First-principles data

With r2SCAN on HSE06 geometries, we obtain for the Cu(Si) defect in sinoite (disilicon dinitride oxide) (charge 0, spin 3/2, about C1 symmetry, nucleus: Cu with 1 O at 1.81 Å and 3 N at 1.87 to 1.89 Å, part of the defect and with the most spin) (remark: transition-metal guests' couplings missed their lab check; much of the isotropic part may be the PAW potential's error; the orbital term is left out, and may be large) an isotropic ⁶³Cu hyperfine coupling a of -156 MHz.

Calculations on the Cu(Hf) defect in hafnium zirconate [#7] (polar orthorhombic phase, Hf and Zr in alternate (001) planes, charge -1, spin 1, about C1 symmetry, nucleus: Cu with 5 O at 1.93 to 2.09 Å, part of the defect and with the most spin) with DD-PBE0 on HSE06 geometries (remark: transition-metal guests' couplings missed their lab check; much of the isotropic part may be the PAW potential's error; the orbital term is left out, and may be large) yield an isotropic ⁶³Cu hyperfine coupling a of -272 MHz.

Calculations on Zn(Si)–Cu(i) in diamond cubic elemental silicon [#227] (charge +1, spin 1, about C3v symmetry, nucleus: Cu with 1 Zn at 2.34 Å and 6 Si at 2.55 to 2.58 Å, part of the defect, 2.58 Å from the atom with the most spin) with PBEsol on HSE06 geometries (remark: transition-metal guests' couplings missed their lab check; the ground state is unsure; probably depends on the cell's size; much of the isotropic part may be the PAW potential's error; the orbital term is left out, and may be large) yield an isotropic ⁶³Cu hyperfine coupling a of -30.2 MHz.

With HSE06, we obtain for the Cu(C) defect in carbon [#227] (charge -2, spin 1/2, about Cs symmetry, nucleus: Cu with 6 C at 1.78 to 2.49 Å, part of the defect and with the most spin) (remark: transition-metal guests' couplings missed their lab check; much of the isotropic part may be the PAW potential's error; the orbital term is left out, and may be large) an isotropic ⁶³Cu hyperfine coupling a of -98.5 MHz.

With r2SCAN on HSE06 geometries, we obtain for Cu on Ga's site in wurtzite GaN [P63mc] (charge -1, spin 1/2, about Cs symmetry, nucleus: Cu with 4 N at 1.96 to 2.05 Å, part of the defect and with the most spin) (remark: transition-metal guests' couplings missed their lab check; much of the isotropic part may be the PAW potential's error; the orbital term is left out, and may be large) an isotropic ⁶³Cu hyperfine coupling a of -180 MHz.

With DD-PBE0 on HSE06 geometries, we obtain for the Cu(Zr) defect in baddeleyite (zirconium(IV) oxide) (charge -2, spin 1/2, about C1 symmetry, nucleus: Cu with 4 O at 1.91 to 2.10 Å, part of the defect and with the most spin) (remark: transition-metal guests' couplings missed their lab check; much of the isotropic part may be the PAW potential's error; the orbital term is left out, and may be large) an isotropic ⁶³Cu hyperfine coupling a of -303 MHz.

Calculations on Cu(Zn)–V(Zn) in wurtzite zinc monoxide [#186] (charge -2, spin 1/2, about Cs symmetry, nucleus: Cu with 4 O at 1.82 to 2.08 Å, part of the defect and with the most spin) with DD-PBE0 on HSE06 geometries (remark: transition-metal guests' couplings missed their lab check; much of the isotropic part may be the PAW potential's error; the orbital term is left out, and may be large) yield an isotropic ⁶³Cu hyperfine coupling a of 33.0 MHz.

With PBEsol on HSE06 geometries, we obtain for the Cu(i) defect in zinc-blende SiGe [#216] (an ordered alloy, charge 0, spin 1/2, about Td symmetry, nucleus: Cu with 4 Si at 2.45 Å and 6 Ge at 2.80 to 2.81 Å, part of the defect and with the most spin) (remark: transition-metal guests' couplings missed their lab check; probably depends on the cell's size) an isotropic ⁶³Cu hyperfine coupling a of 1566 MHz and an axial ⁶³Cu hyperfine coupling b (A∥ = a + 2b) of 0.00 MHz.

With r2SCAN on HSE06 geometries, we obtain for the Cu(Al) defect in alpha-aluminum(III) oxide [#167] (charge +1, spin 1/2, about C1 symmetry, nucleus: Cu with 6 O at 1.86 to 1.99 Å, part of the defect and with the most spin) (remark: transition-metal guests' couplings missed their lab check; much of the isotropic part may be the PAW potential's error; the orbital term is left out, and may be large) an isotropic ⁶³Cu hyperfine coupling a of -266 MHz.

With PBEsol on HSE06 geometries, we obtain for N on O's site next to interstitial Cu in α-quartz SiO2 [P3221] (charge +2, spin 1, about C1 symmetry, nucleus: Cu with 1 N at 1.85 Å and 2 O at 1.91 to 2.21 Å, part of the defect, 1.85 Å from the atom with the most spin) (remark: transition-metal guests' couplings missed their lab check; much of the isotropic part may be the PAW potential's error; the orbital term is left out, and may be large) an isotropic ⁶³Cu hyperfine coupling a of 371 MHz.

Calculations on the Cu(i) defect in m-hafnium(IV) oxide (charge +2, spin 1/2, about Ci symmetry, nucleus: Cu with 4 O at 1.90 to 1.91 Å and 2 Hf at 2.55 Å, part of the defect and with the most spin) with PBEsol on HSE06 geometries (remark: transition-metal guests' couplings missed their lab check; much of the isotropic part may be the PAW potential's error; the orbital term is left out, and may be large) yield an isotropic ⁶³Cu hyperfine coupling a of -239 MHz.

With PBEsol on HSE06 geometries, we obtain for the Cu(Ti) defect in anatase (titanium(IV) oxide) (charge +1, spin 2, about Cs symmetry, nucleus: Cu with 6 O at 1.94 to 2.04 Å, part of the defect and with the most spin) (remark: transition-metal guests' couplings missed their lab check; a lower, rearranged state exists; much of the isotropic part may be the PAW potential's error; the orbital term is left out, and may be large) an isotropic ⁶³Cu hyperfine coupling a of -107 MHz.

Calculations on the Cu(Si) defect in 4H-carborundum (4H polytype, charge -1, spin 1, on the hexagonal site of Si, about C3v symmetry, nucleus: Cu with 4 C at 2.00 to 2.03 Å, part of the defect and with the most spin) with PBEsol on HSE06 geometries (remark: transition-metal guests' couplings missed their lab check; not fully relaxed; much of the isotropic part may be the PAW potential's error; the orbital term is left out, and may be large) yield an isotropic ⁶³Cu hyperfine coupling a of -66.7 MHz.

With HSE06, we obtain for Cu on In's site in bixbyite In2O3 [Ia-3] (charge +1, spin 3/2, on the In site with 6 O at a mean 2.18 Å, about C1 symmetry, nucleus: Cu with 6 O at 1.99 to 2.08 Å, part of the defect and with the most spin) (remark: transition-metal guests' couplings missed their lab check; the ground state is unsure; much of the isotropic part may be the PAW potential's error; the orbital term is left out, and may be large) an isotropic ⁶³Cu hyperfine coupling a of -217 MHz.

With HSE06, we obtain for the Cu(Ge) defect in rutile germanium(IV) oxide (charge -1, spin 1, about D2h symmetry, nucleus: Cu with 6 O at 1.94 to 1.96 Å, part of the defect and with the most spin) (remark: transition-metal guests' couplings missed their lab check; much of the isotropic part may be the PAW potential's error; the orbital term is left out, and may be large) an isotropic ⁶³Cu hyperfine coupling a of -274 MHz.

With r2SCAN on HSE06 geometries, we obtain for the Cu(Ti) defect in antiferrodistortive strontium titanium trioxide (charge -1, spin 1, about C1 symmetry, nucleus: Cu with 6 O at 1.97 to 2.00 Å, part of the defect and with the most spin) (remark: transition-metal guests' couplings missed their lab check; much of the isotropic part may be the PAW potential's error; some of the distortion may be the host's own; the orbital term is left out, and may be large) an isotropic ⁶³Cu hyperfine coupling a of -237 MHz.